crystal & system & method & remark & removal energy (at the easiest site found, with any ligands taken from the surface) [eV] \\
\hline
initially bare ZrN(100) with 9.5 N per 100 Å² replaced by O & removal of one surface atom as Zr(g), 0.84 nm² cell & rev-vdW-DF2//r2SCAN+rVV10 & not checked against measurements; an upper bound & 7.06 \\
initially clean Ge(100)-p(2×2) with buckled dimers after adsorption of 6.3 S atoms per nm² & removal of one surface atom as GeS(g), 1.28 nm² cell & HSE06//r2SCAN+rVV10 & not checked against measurements; a rebuilt layer, which a real surface needn't reach; an upper bound & 2.14 \\
F/Si(111), coverage 1.3 F nm⁻², adsorbed on the clean 2×2 adatom/rest-atom reconstruction & removal of one surface atom as SiF2(g), 1.53 nm² cell & RPBE//r2SCAN+rVV10 & not checked against measurements; an upper bound & 3.08 \\
initially bare bixbyite In2O3(111), after adsorbing 6.8 H per nm² & removal of one surface atom as H2O(g), 1.78 nm² cell & rev-vdW-DF2//r2SCAN+rVV10 & not checked against measurements; a rebuilt layer, which a real surface needn't reach; an upper bound; electrons probably enter the slab's conduction band, so it's sensitive to the cell and method & 1.24 \\